Calculated properties

We ran PBE0-D3(BJ) on r²SCAN+rVV10 geometries on one Ar atom in amorphous TiO2 (at one cell's bottleneck, in a ring of 5 Ti and 5 O atoms, centred 1.62 Å from the nearest atom of the undisturbed glass, closest contact Ar to O 2.44 Å) (remark: not checked against measurements; a learned potential made the glass; bonds of the glass change) and found that its energy barrier for permeation from the gas phase to the highest saddle point on the most favourable path through the glass is 3.77 eV and its diffusion activation energy ED (maximum along the most favourable pathway through the glass, measured from the most stable site) is 3.35 eV.
We ran PBE0-D3(BJ) on r²SCAN+rVV10 geometries on one CO molecule in amorphous hydrogenated silicon carbonitride (a-SiCN:H) containing 21 at.% hydrogen (Si46N32C26H28 model) (remark: not checked against measurements; the glass is a bond-switching model; for the intact gas, which may also react with the glass; may be too low, as a cell with no path isn't counted; in some cells the gas reacts beyond the saddle) and found that its 3-cell median of the bottleneck energy on the easiest permeation path through the glass, relative to the permeant in vacuum is 1.25 eV.
When one Ar atom in Si28B24N54C8H10 model of amorphous SiBCN with 8 at.% hydrogen is calculated with PBE0-D3(BJ) on r²SCAN+rVV10 geometries (remark: not checked against measurements; the glass is a bond-switching model), the 5-cell median of the bottleneck energy on the easiest permeation path through the glass, relative to the permeant in vacuum is 1.45 eV.
We ran rev-vdW-DF2 on r²SCAN+rVV10 geometries on one Xe atom in vitreous SiO2 (bottleneck geometry for a single cell: centre to nearest atom of the empty glass 2.59 Å, ring composition 9 Si and 9 O, shortest guest–glass separation Xe···O 2.93 Å) (remark: not checked against measurements; a learned potential made the glass) and found that its energy barrier for permeation from the gas phase to the highest saddle point on the most favourable path through the glass is 0.82 eV and its diffusion activation energy ED (maximum along the most favourable pathway through the glass, measured from the most stable site) is 1.20 eV.
When one He atom in vitreous AlN (bottleneck in one glass cell, ring composition 4 Al + 4 N, center-to-nearest-atom distance 1.69 Å in the unperturbed host, shortest contact r(He···Al) = 1.80 Å) is calculated with PBE0-D3(BJ) on r²SCAN+rVV10 geometries (remark: not checked against measurements; a learned potential made the glass; bonds of the glass change; counted from a lower form of the glass), the energy barrier for permeation from the gas phase to the highest saddle point on the most favourable path through the glass is 2.32 eV and the diffusion activation energy ED (maximum along the most favourable pathway through the glass, measured from the most stable site) is 1.82 eV.
When one CO molecule in vitreous Si4O5N2 (at the diffusion bottleneck of one model cell, within a ring of 7 silicon, 1 nitrogen and 6 oxygen atoms, centred 2 Å from the nearest atom of the undistorted glass, with a closest contact of 2.20 Å between C and N) is calculated with r²SCAN+rVV10 (remark: not checked against measurements; a learned potential made the glass; for the intact gas, which may also react with the glass), the energy barrier for permeation from the gas phase to the highest saddle point on the most favourable path through the glass is 2.41 eV, the diffusion activation energy ED (maximum along the most favourable pathway through the glass, measured from the most stable site) is 2.60 eV and the ΔZPE (permeation barrier) is 0.07 eV.
We ran rev-vdW-DF2 on r²SCAN+rVV10 geometries on one He atom in OSG (SiCOH) with one methyl group per Si atom (modeled as Si22C22O33H66) (at the bottleneck of one simulation cell, centered 1.64 Å from the nearest atom of the unperturbed glass, shortest guest–host contact He···H 2.29 Å) (remark: not checked against measurements; the glass is a bond-switching model; the top is approximate, as no saddle converged) and found that its energy barrier for permeation from the gas phase to the highest saddle point on the most favourable path through the glass is 0.09 eV and its diffusion activation energy ED (maximum along the most favourable pathway through the glass, measured from the most stable site) is 0.15 eV.
When one H2O molecule in hydrogenated a-C containing 36 atom % H (C96H54 supercell) (bottleneck site of one cell, centred 1.39 Å from the nearest atom of the original gas-free glass, encircled by 26 C ring atoms, nearest contact hydrogen to hydrogen at 1.83 Å) is calculated with r²SCAN on r²SCAN+rVV10 geometries (remark: not checked against measurements; the glass is a bond-switching model; for the intact gas, which may also react with the glass), the energy barrier for permeation from the gas phase to the highest saddle point on the most favourable path through the glass is 1.75 eV and the diffusion activation energy ED (maximum along the most favourable pathway through the glass, measured from the most stable site) is 1.99 eV.
When one H2 molecule in non-crystalline SiOₓ of composition x = 1.5 (Si44O66 cell) (bottleneck geometry for a single cell: centre to nearest atom of the empty glass 1.86 Å, ring composition 8 Si and 7 O, shortest guest–glass separation H···O 2.23 Å) is calculated with rev-vdW-DF2 on r²SCAN+rVV10 geometries (remark: not checked against measurements; the glass is a bond-switching model), the energy barrier for permeation from the gas phase to the highest saddle point on the most favourable path through the glass is 0.73 eV and the diffusion activation energy ED (maximum along the most favourable pathway through the glass, measured from the most stable site) is 0.87 eV.
When one H2O molecule in amorphous SiOCN with 11% H (modelled as Si40O40N18C10H14) is calculated with r²SCAN+rVV10 (remark: not checked against measurements; the glass is a bond-switching model; for the intact gas, which may also react with the glass; in some cells the top is approximate, as no saddle converged), the 5-cell median of the bottleneck energy on the easiest permeation path through the glass, relative to the permeant in vacuum is 0.03 eV, the E_perm incl. ZPE (top of easiest path through the glass vs. free gas, median of 5 cells) is 0.11 eV, the 5-cell median of the bottleneck energy on the easiest diffusion path through the glass, relative to the most stable site is 0.83 eV and the E_top − E_site for diffusion, ZPE included (highest point of the easiest path through the glass above the lowest-energy site, 5-cell median) is 0.82 eV.
We ran r²SCAN on r²SCAN+rVV10 geometries on one HCl molecule in BPSG oxide with atomic ratios B/Si = 3/14 and P/Si = 2/14 (simulation cell Si28B6P4O75) (bottleneck ring of one model cell (5 Si, 1 B, 1 P, 7 O), center-to-nearest-atom distance 2.22 Å in the undisturbed glass, minimum contact distance 2.19 Å (H···O)) (remark: not checked against measurements; the glass is a bond-switching model; for the intact gas, which may also react with the glass) and found that its energy barrier for permeation from the gas phase to the highest saddle point on the most favourable path through the glass is 1.23 eV and its diffusion activation energy ED (maximum along the most favourable pathway through the glass, measured from the most stable site) is 1.53 eV.
When one CO2 molecule in a-SiO2 (1 OH per 6 Si, Si36O75H6 supercell) (bottleneck geometry for a single cell: centre to nearest atom of the empty glass 2.44 Å, ring composition 10 Si and 10 O, shortest guest–glass separation C···O 2.59 Å) is calculated with r²SCAN on r²SCAN+rVV10 geometries (remark: not checked against measurements; the glass is a bond-switching model), the energy barrier for permeation from the gas phase to the highest saddle point on the most favourable path through the glass is 0.54 eV and the diffusion activation energy ED (maximum along the most favourable pathway through the glass, measured from the most stable site) is 0.77 eV.
We ran r²SCAN+rVV10 on one Kr atom in porous low-k organosilicate glass (SiCOH) with two methyl groups per three Si atoms (simulated as Si27C18O45H54) (at the bottleneck of one simulation cell, centered 2.64 Å from the nearest atom of the unperturbed glass, shortest guest–host contact Kr···H 2.87 Å) (remark: not checked against measurements; the glass is a bond-switching model; a lower path may be missing; the top is approximate, as no saddle converged) and found that its energy barrier for permeation from the gas phase to the highest saddle point on the most favourable path through the glass is -0.11 eV, its diffusion activation energy ED (maximum along the most favourable pathway through the glass, measured from the most stable site) is 0.11 eV and its ΔZPE (permeation barrier) is 0.01 eV.
When one Xe atom in amorphous hydrogenated silicon carbonitride (a-SiCN:H) containing 39 at.% hydrogen (Si36N22C28H54 model) is calculated with r²SCAN+rVV10 (remark: not checked against measurements; the glass is a bond-switching model), the 5-cell median of the bottleneck energy on the easiest permeation path through the glass, relative to the permeant in vacuum is 1.46 eV, the E_perm incl. ZPE (top of easiest path through the glass vs. free gas, median of 5 cells) is 1.48 eV, the 5-cell median of the bottleneck energy on the easiest diffusion path through the glass, relative to the most stable site is 1.50 eV and the E_top − E_site for diffusion, ZPE included (highest point of the easiest path through the glass above the lowest-energy site, 5-cell median) is 1.50 eV.
When one N2 molecule in hydrogenated amorphous silicon carbide (SiC:H) with 42% H (modelled as Si40C44H60) (at one cell's bottleneck, centred 1.63 Å from the nearest atom of the undisturbed glass, closest contact N to H 2.06 Å) is calculated with r²SCAN+rVV10 (remark: not checked against measurements; the glass is a bond-switching model; the top is approximate, as no saddle converged), the energy barrier for permeation from the gas phase to the highest saddle point on the most favourable path through the glass is 1.19 eV, the diffusion activation energy ED (maximum along the most favourable pathway through the glass, measured from the most stable site) is 1.18 eV and the ΔZPE (permeation barrier) is 0.05 eV.
We ran r²SCAN on r²SCAN+rVV10 geometries on one He atom in amorphous Si3N4 (at one cell's bottleneck, in a ring of 5 Si and 5 N atoms, centred 1.91 Å from the nearest atom of the undisturbed glass, closest contact He to N 2.10 Å) (remark: not checked against measurements; a learned potential made the glass) and found that its energy barrier for permeation from the gas phase to the highest saddle point on the most favourable path through the glass is 1.56 eV and its diffusion activation energy ED (maximum along the most favourable pathway through the glass, measured from the most stable site) is 1.43 eV.